Computed values

With r2SCAN, we obtain for neutral V_Ta in Pd1 Ta3 [Pm-3n, cubic] (simulation box of 32 atoms) an average outward relaxation of the first-neighbor shell around the defect of -0.019 Å and a largest atomic shift in the host crystal of 0.135 Å.
Calculations on a (10-10) film of Gd1 Pd1 Sb1 (roughly 8 Å in thickness, outermost Pd sites occupied by Pt) with r2SCAN yield a workfunction of 4.4 eV.
With r²SCAN+SOC, we obtain for the (110) face of Ba1 H4 Mg1 [Cmcm, orthorhombic] (7.9 Å thick film) a calculated smallest valence-to-conduction band gap at the same k-point of 2.817 eV.
Calculations on the (100) surface of ScAgGa [Immm] (4.5 Å film) with PBEsol yield a DOS within ~0.2 eV of EF of 1.011 states/eV per atom.
With HSE06, we obtain for C1 N4 Nb1 Ti4 [I4/mmm, tetragonal] a DOS within ~0.2 eV of EF of 0.328 states/eV per atom.
Calculations on the (100) face of Ga1 In4 P5 [I-4m2, tetragonal] (8.2 Å thick film) with HSE06 yield a valence band maximum below the vacuum level of 5.6 eV.
Calculations on Co_Mo in scheelite-type BaMoO₄ [I4₁/a, tetragonal] (sublattice concentration 1/4) with r2SCAN yield a substitution energy E_sub of 8.1 eV.
Calculations on Bi substituting for Sn in Sr4HgSn2 [R-3m] (1 in 8) with PBEsol (remark: doubtful) yield a total spin magnetic moment of the cell of 1 Bohr magnetons.
With r²SCAN+D3(BJ), we obtain for neutral Al_Ga in Al6 Ga2 Sr1 [P4/mmm, tetragonal] (relative to the pure elements, supercell of 36 atoms) (remark: doubtful: it includes the strain energy of another functional's geometry) an E_f of 0.5 eV.
With r2SCAN, we obtain for Ag1 Au3 Cr2 Pd2 [Fmmm, orthorhombic] a DOS within ~0.4 eV of EF of 0.552 states/eV per atom, a spin polarization around the Fermi energy of 70.04 %, a Hill-averaged shear modulus GH of 46.56 GPa, an E_Hill of 125.8 GPa, a highest spin magnetic moment among all atomic sites of 3.914 Bohr magnetons and an alloy formation enthalpy from the P4/mmm parent compounds CrPdAu₂ and CrPdAg₂ of -12.77 meV atom⁻¹.
Calculations on Ag1 Ca1 Sr1 [I4mm, tetragonal] with N12-SX yield a calculated energy gap of 0.0 eV.
Calculations on LaPo [Fm-3m] with AM05+SOC yield a DOS within ~0.4 eV of EF of 0.804 states/eV per atom.
With r2SCAN, we obtain for Hf1 S8 Ti1 Zr2 [C222, orthorhombic] a volume of 23 Å³ per atom.
With HISS, we obtain for the (110) surface of inverse Heusler Fe2CoSi [F-43m] (7.8 Å film) (remark: doubtful) a DOS within ~0.2 eV of EF of 0.206 states/eV per atom and a spin polarization around the Fermi energy of 38.50 %.
With r²SCAN-L, we obtain for Mn2 P2 Zr1 [I4/mmm, tetragonal] a DOS within ~0.2 eV of EF of 0.783 states/eV per atom.
With r2SCAN, we obtain for Bi_Cd in ilmenite CdSnO₃ [R-3, rhombohedral] (sublattice concentration 1/8) a lattice parameter along the a axis of 5.514 Å, a c-axis length of 15.17 Å, a mean distance between the dopant and its 6 nearest neighbours of 2.384 Å and a relative variation of the volume per atom of 2.379 %.
Calculations on the (100) surface of Ag3In [I4/mmm] (6.2 Å film) with v2-sregTM yield a DOS within ~0.2 eV of EF of 0.330 states/eV per atom.
Calculations on the (100) surface of BaSrAu4 [Immm] (9.5 Å film) with r2SCAN yield a workfunction of 3.2 eV.
Calculations on a sheet of Ga2 S1 Te1 with GLLB-SC yield a conduction-band effective mass of 0.24 m0.
With LDA, we obtain for Ti_Pt in NiAs-type PtSn [P6₃/mmc, hexagonal] (sublattice concentration 1/16) a DOS within ~0.4 eV of EF of 0.438 states/eV per atom.
Calculations on the (11-20) face of Cu1 Ir1 Sr1 Zn1 [R3m, rhombohedral] (6.4 Å thick film) with r2SCAN yield an average distance from each atom to its closest neighbor of 2.573 Å, a geometric slab thickness excluding atomic radii of 4.492 Å and a shortest interatomic distance of 2.436 Å.
With PBEsol, we obtain for neutral V_Ir (site 4 of 4) in Ir9 Ta2 Zr1 [P4/mmm, tetragonal] (simulation box of 24 atoms) a DOS within ~0.4 eV of EF of 0.605 states/eV per atom.
Experimentally, HfN (Fm-3m) has a bulk modulus of 306 GPa (rock salt, from single-crystal elastic constants). With PBEsol, we obtain for rock-salt HfN [Fm-3m] an incompressibility of 286 GPa.
Calculations on As_S (site 5 of 6) in Cd2 Hg3 S6 Zn1 [P3m1, trigonal] (sublattice concentration 1/24) with PBEsol (remark: doubtful: the moment doesn't fit the electron count, so bands are partly filled on this k-mesh) yield a calculated E_LUMO − E_HOMO of 0.000 eV.